Simulation summary

| compound | space group | system | method | remark | result |
|---|---|---|---|---|---|
| rutile germania | - | F_O–V_O pair, charge 0, spin 1/2, about C2v symmetry, nucleus: O with 3 Ge at 1.87 to 1.98 Å, 1.98 Å from the atom with the most spin, mean of 2 alike | PBEsol on HSE06 geometries | - | a_iso(¹⁷O) -18.8 MHz; anisotropic part b of the ¹⁷O hyperfine interaction (A∥ = a_iso + 2b) -1.79 MHz; electric quadrupole interaction constant eQV_zz/h of O-17 7.97 MHz; spin density integrated over the atom's Voronoi cell 0.012 electrons |
| bare NiAl(110) | - | ordered monolayer of the thiol C6HF5S (R-SH → RS* + ½ H2, R = pentafluorophenyl), 4.33 molecules per nm², 2 per cell | rev-vdW-DF2 | not checked against measurements | monolayer formation energy per molecule from the uncoated substrate and the vapor (negative values favorable) -1.25 eV; reaction energy per unit area relative to the uncoated surface and gas-phase molecules (negative = favorable) -5.4 eV/nm²; surface work function prior to functionalisation 4.92 eV |
| amorphous In-Zn oxide (In:Zn = 2:1) | - | O atom (of a hydroxyl; neighbours In at 2.19 Å (which has 6 O), In at 2.22 Å (6 O), In at 2.25 Å (6 O); H at 1.012 Å; 1.01 Å from the defect) at interstitial H (charge +1; as a hydroxyl; nearest metals In at 2.6 Å, In at 2.7 Å, In at 2.8 Å, In at 2.9 Å and In at 3.0 Å) | r²SCAN with half a core hole | such values missed their lab check; a learned potential made the glass | O K-edge XAS onset shift vs. the same atom in the defect-free structure 1.75 eV; O K-edge NEXAFS centroid shift referenced to the same atom without the defect 1.83 eV |
| wurtzite AlN | P63mc | Ca on Al's site next to a vacancy of Al, net spin 0 μB at charge 0 and 1 μB at charge -1 | DD-r²SCAN + one-dimensional multiphonon theory with HSE06 coupling | a lower electronic state was found; other routes probably dominate; such values missed their lab check badly, and real capture can be far faster | hole-capture cross section of the -1 charge state at room temperature, direct multiphonon process 7.3e-20 cm² |
| alpha-gallium(III) nitride | - | B_Ga–Li_Ga pair, charge -2, atom: B with 4 N at 1.55 to 1.71 Å, part of the defect | HSE06 ΔSCF on r²SCAN geometries | such values missed their lab check, which had only other elements | B 1s core-level binding energy shift relative to substitutional B on the Ga site in charge state 0 -1.01 eV |
| interstitial H near the interface of amorphous HfO2 on monolayer MoS2 | - | 0.4 Å into the monolayer MoS2 from interface 2, bonded to 1 O at charge +1, bonded to 1 S at charge -1 | HSE06+D3(BJ) | one site in one model | net spin moment of the cell at charge 0 1 μ_B; H–S bond length, the shortest bond of the H atom, in charge state 0 1.379 angstrom; IAO partial charge on H (charge state 0) 0.08 e; highest Hirshfeld atomic spin density, on Mo, q = 0 0.69 μ_B |
| reaction Ru(tmm)* → Ru* + tmm* on Al/Ru-terminated RuAl(110) | - | tmm: trimethylenemethane | harmonic transition-state theory on RPBE//rev-vdW-DF2 | - | 200 °C forward rate constant, log10(k/s⁻¹) 3.1; 300 °C forward rate constant, log10(k/s⁻¹) 4.8; 400 °C forward rate constant, log10(k/s⁻¹) 6.0; log10(k_rev/s⁻¹) at 300 °C, per site at unit coverages 8.4 |
| aqueous acid attack by H3O⁺ on cluster-modeled SiO2 (Si(OH)3-OSiH3) with hydrolytic Si-O bond rupture | - | 6 additional explicit H₂O, etchant at 1 mol L⁻¹, associative reaction path | ωB97M-V/C-PCM//B3LYP-D4 | this method missed its lab check; probably too high, as the hydronium must stay beside the bond | Gibbs free energy of the reactant complex relative to the separated reactants at 25 °C 23.9 kJ/mol; relative Gibbs energy of TS1 (Si-O formation, 25 °C, separated reactants taken as zero) 60.0 kJ/mol; Gibbs free energy of the intermediate (adduct) relative to the separated reactants at 25 °C 59.7 kJ/mol; ΔG(TS2, Si–O cleavage + 2 H transfers) vs. separated reactants at 25 °C 75.9 kJ/mol; G_rel of the product complex (25 °C, reference: infinitely separated reactants) 43.7 kJ/mol |
| a-In-Ga-O (cation ratio In:Ga = 1:1) | - | In atom (bonded to 6 O; to 5 O without the defect; 3.09 Å from the defect) at interstitial H (charge -1; as H on metal; nearest metals Ga at 1.7 Å, In at 1.8 Å, Ga at 2.7 Å, In at 3.1 Å and Ga at 3.3 Å) | HSE06 on r²SCAN geometries | such values missed their lab check, which had only other elements; a learned potential made the glass; usually not the lowest form at this charge; includes a lasting rearrangement of the glass | ¹¹⁵In quadrupolar coupling constant C_Q -144 MHz |
| transition state for S diffusion into the stepped Ir(211) surface | - | between the most stable adsorbed and absorbed (≤ 2.15 Å deep) states of S, at 1.4 atoms/nm² | rev-vdW-DF2 | the saddle leads to a state with a displaced host atom | maximum atomic displacement d_max in the host 1.66 angstrom; elastic energy of the host crystal 3.36 eV |
| h-boron nitride | P63/mmc, No. 194 | C_B–V_B pair, at the measured lattice, charge -2, C1 symmetry, local vibrational mode: the only one, mainly a stretch of N-C | RPBE | - | harmonic vibrational frequency 1614 1/cm |
| As-on-Ga substitution close to the HfO2/GaAs(110) heterointerface | - | 7.1 Å deep in GaAs at the lower interface 2, GaAs(110)/HfO2, 4 As neighbours | HSE06 | one site in one model; this method missed its lab check | a_iso (75As, atom with the most spin, q = +1) 251.9 MHz |